Calculated properties

At the DD-PBE0 on HSE06 geometries level, the Ga_Al–V_N complex in AlN (charge +2, spin 1/2, about Cs symmetry, nucleus: N with 4 Al at 1.84 to 1.92 Å, 3.71 Å from the atom with the most spin, mean of 2 alike) shows a ¹⁴N Fermi contact hyperfine constant of 4.77 MHz, a nitrogen-14 anisotropic hyperfine parameter (A∥ − a)/2 of 1.58 MHz, a quadrupolar coupling constant C_Q for nitrogen-14 of 0.45 MHz and a net spin within the atom's Voronoi cell of 0.029 electrons.